DFT results

1. P63/m Si3N4(10-10) on Pnma GdScO3(001): r2SCAN+rVV10 with HSE06 band edges (remark: 4f levels left out) hole barrier from Si$_3$N$_4$ into GdScO$_3$ 1.68 eV, electron barrier from GdScO$_3$ into Si$_3$N$_4$ 1.18 eV
2. F-43m InAs(110) on F-43m AlSb(110): r2SCAN+rVV10 with dielectric-dependent hybrid r2SCAN band edges hole barrier from InAs into AlSb -0.14 eV; vs expt.: the interface of AlSb with InAs: valence band offset 0.18 eV (in size, film, strained InAs grown on AlSb, X-ray photoemission spectroscopy)
3. P2$_1$/c Pb$_2$O$_3$ (10$\bar{1}$)/Fm$\bar{3}$m MgO (100) heterointerface: r2SCAN+rVV10 with HSE06 band edges hole barrier from Pb$_2$O$_3$ into MgO 0.14 eV, electron barrier from MgO into Pb$_2$O$_3$ -4.57 eV
4. I$\bar{4}$2m Cu$_2$CdGeTe$_4$ (001)/R$\bar{3}$m KLaO$_2$ (0001) heterointerface: r2SCAN+rVV10 with HSE06 band edges hole barrier from Cu$_2$CdGeTe$_4$ into KLaO$_2$ 0.17 eV, electron barrier from KLaO$_2$ into Cu$_2$CdGeTe$_4$ -4.43 eV
5. I$\bar{4}$2d CuAlTe$_2$ (103)/I$\bar{4}$2d CuGaTe$_2$ (103) heterointerface, fit 2: HSE06 (remark: not checked against measurements) hole barrier from CuAlTe$_2$ into CuGaTe$_2$ -0.22 eV, electron barrier from CuGaTe$_2$ into CuAlTe$_2$ 0.68 eV
6. Pnma GdScO$_3$ (110)/I4$_1$/amd SrCu$_2$O$_2$ (100) heterointerface: r2SCAN+rVV10 with HSE06 band edges (remark: 4f levels left out) hole barrier from GdScO$_3$ into SrCu$_2$O$_2$ -1.64 eV, electron barrier from SrCu$_2$O$_2$ into GdScO$_3$ 1.55 eV
7. P$\bar{4}$m2 InGaSb$_2$ (112) [zincblende (110)]/I$\bar{4}$2d AgInTe$_2$ (110) heterointerface, fit 2: r2SCAN+rVV10 (remark: not checked against measurements) hole barrier from InGaSb$_2$ into AgInTe$_2$ 0.38 eV, electron barrier from AgInTe$_2$ into InGaSb$_2$ -0.15 eV
8. I4/mmm Ba$_2$SnO$_4$ (001)/F$\bar{4}$3m InAs (110) heterointerface: r2SCAN+rVV10 with HSE06 band edges hole barrier from Ba$_2$SnO$_4$ into InAs -2.17 eV, electron barrier from InAs into Ba$_2$SnO$_4$ 1.96 eV
9. Cmc2$_1$ SrBi$_2$Ta$_2$O$_9$ (100)/Pnma NdScO$_3$ (101) heterointerface: r2SCAN+rVV10 with HSE06 band edges (remark: 4f levels left out) hole barrier from SrBi$_2$Ta$_2$O$_9$ into NdScO$_3$ 0.04 eV, electron barrier from NdScO$_3$ into SrBi$_2$Ta$_2$O$_9$ -2.34 eV
10. Fm-3m SrCl2(110) on R-3m BaSiF6(10-10): r2SCAN+rVV10 with HSE06 band edges hole barrier from SrCl$_2$ into BaSiF$_6$ 3.97 eV, electron barrier from BaSiF$_6$ into SrCl$_2$ 0.30 eV
11. C2/c LaNbO$_4$ (22$\bar{1}$)/P4$_2$/nmc Zn$_3$P$_2$ (101) heterointerface: r2SCAN+rVV10 with HSE06 band edges hole barrier from LaNbO$_4$ into Zn$_3$P$_2$ -3.67 eV, electron barrier from Zn$_3$P$_2$ into LaNbO$_4$ 0.42 eV
12. Pnma MgB$_4$ (001)/Pnma BaCO$_3$ (100) heterointerface: r2SCAN+rVV10 with HSE06 band edges hole barrier from MgB$_4$ into BaCO$_3$ 3.95 eV, electron barrier from BaCO$_3$ into MgB$_4$ -1.64 eV
13. P21/m ZrSe3(001) on P3121 Te(10-10): r2SCAN+rVV10 with HSE06 band edges hole barrier from ZrSe$_3$ into Te -0.97 eV, electron barrier from Te into ZrSe$_3$ -0.43 eV
14. R$\bar{3}$m KErS$_2$ (10$\bar{1}$4)/Cmcm SnSe (111) heterointerface: r2SCAN+rVV10 with HSE06 band edges (remark: 4f levels left out) hole barrier from KErS$_2$ into SnSe -1.43 eV, electron barrier from SnSe into KErS$_2$ 1.28 eV
15. P$\bar{4}$m2 AlGaAs$_2$ (112) [zincblende (110)]/Fm$\bar{3}$m SrTe (100) heterointerface: r2SCAN+rVV10 with HSE06 band edges hole barrier from AlGaAs$_2$ into SrTe 0.24 eV, electron barrier from SrTe into AlGaAs$_2$ -0.21 eV
16. R$\bar{3}$m Ca$_2$AsI (10$\bar{1}$4)/P6$_3$/mmc BaAgSb (11$\bar{2}$0) heterointerface: r2SCAN+rVV10 with HSE06 band edges hole barrier from Ca$_2$AsI into BaAgSb -1.15 eV, electron barrier from BaAgSb into Ca$_2$AsI 0.59 eV
17. P42/m PdS(001) on Fm-3m MgO(100): r2SCAN+rVV10 with HSE06 band edges hole barrier from PdS into MgO 1.36 eV, electron barrier from MgO into PdS -4.45 eV
18. P6$_3$/mmc WSe$_2$ (0001)/I4/mmm Bi$_2$O$_2$Se (112) heterointerface: r2SCAN+rVV10 with HSE06 band edges hole barrier from WSe$_2$ into Bi$_2$O$_2$Se 0.20 eV
19. Fd$\bar{3}$m Ge (110)/Pm$\bar{3}$m Ca$_3$SnO (110) heterointerface: r2SCAN+rVV10 with HSE06 band edges hole barrier from Ge into Ca$_3$SnO -0.31 eV, electron barrier from Ca$_3$SnO into Ge 0.12 eV
20. Pnma MoO$_3$ (100)/Fm$\bar{3}$m PbS (100) heterointerface: r2SCAN+rVV10 with HSE06 band edges hole barrier from MoO$_3$ into PbS -2.62 eV
21. F-43m GaP(111)B on F-43m AlP(111)A, fit 3: HSE06 (remark: not checked against measurements) hole barrier from GaP into AlP 0.60 eV, electron barrier from AlP into GaP 0.56 eV; vs expt.: the interface of AlP with GaP (zincblende): valence band offset 0.55 eV (GaP's edge is the higher)
22. Fm$\bar{3}$m GeTe (110)/F$\bar{4}$3m InP (110) heterointerface: r2SCAN+rVV10 with HSE06 band edges hole barrier from GeTe into InP 1.22 eV, electron barrier from InP into GeTe 0.12 eV
23. C2/c Ta$_2$O$_5$ (100)/Fdd2 PtF$_4$ (100) heterointerface: r2SCAN+rVV10 with HSE06 band edges hole barrier from Ta$_2$O$_5$ into PtF$_4$ -0.27 eV, electron barrier from PtF$_4$ into Ta$_2$O$_5$ 1.11 eV
24. R$\bar{3}$m KTbS$_2$ (10$\bar{1}$4)/R$\bar{3}$m TlBiS$_2$ (10$\bar{1}$4) heterointerface: r2SCAN+rVV10 with HSE06 band edges (remark: 4f levels left out) hole barrier from KTbS$_2$ into TlBiS$_2$ -1.40 eV
25. Pa$\bar{3}$ MgSe$_2$ (100)/R$\bar{3}$m RbNdSe$_2$ (10$\bar{1}$4) heterointerface: r2SCAN+rVV10 with HSE06 band edges (remark: 4f levels left out) hole barrier from MgSe$_2$ into RbNdSe$_2$ 0.20 eV, electron barrier from RbNdSe$_2$ into MgSe$_2$ 0.35 eV
26. I$\bar{4}$2d MgSiAs$_2$ (110)/I$\bar{4}$2d AgGaS$_2$ (110) heterointerface: r2SCAN+rVV10 (remark: not checked against measurements) hole barrier from MgSiAs$_2$ into AgGaS$_2$ 0.55 eV, electron barrier from AgGaS$_2$ into MgSiAs$_2$ 0.41 eV
27. I$\bar{4}$2d AgGaSe$_2$ (110)/I$\bar{4}$2d AgAlSe$_2$ (110) heterointerface, fit 3: r2SCAN+rVV10 (remark: this method missed its lab check) hole barrier from AgGaSe$_2$ into AgAlSe$_2$ 0.26 eV, electron barrier from AgAlSe$_2$ into AgGaSe$_2$ -0.69 eV
28. F$\bar{4}$3m CdTe (100)/I4/mmm Ba$_2$ZrO$_4$ (001) heterointerface: r2SCAN+rVV10 with HSE06 band edges hole barrier from CdTe into Ba$_2$ZrO$_4$ 1.72 eV, electron barrier from Ba$_2$ZrO$_4$ into CdTe -1.60 eV
29. F$\bar{4}$3m GaP (110)/Pbam Pb$_3$O$_4$ (100) heterointerface: r2SCAN+rVV10 with HSE06 band edges hole barrier from GaP into Pb$_3$O$_4$ 0.48 eV, electron barrier from Pb$_3$O$_4$ into GaP 0.95 eV
30. Pn-3m Cu2O(110) on Pa-3 SrN2O6(110): r2SCAN+rVV10 with HSE06 band edges hole barrier from Cu$_2$O into SrN$_2$O$_6$ 3.95 eV, electron barrier from SrN$_2$O$_6$ into Cu$_2$O 0.13 eV
31. C2/c Nb$_2$O$_5$ (100)/F$\bar{4}$3m BAs (110) heterointerface: r2SCAN+rVV10 with HSE06 band edges hole barrier from Nb$_2$O$_5$ into BAs -3.55 eV, electron barrier from BAs into Nb$_2$O$_5$ -1.20 eV
32. I$\bar{4}$2d CdSnAs$_2$ (110)/F$\bar{4}$3m CdSe (110) heterointerface: HSE06 (remark: not checked against measurements) hole barrier from CdSnAs$_2$ into CdSe 0.89 eV, electron barrier from CdSe into CdSnAs$_2$ -0.31 eV